Calculated properties

| formula | space group | method | formation energy [eV per atom] |
|---|---|---|---|
| magnesium yttrium carbide MgY₃C | Pm3̄m | r2SCAN meta-GGA | -0.33 |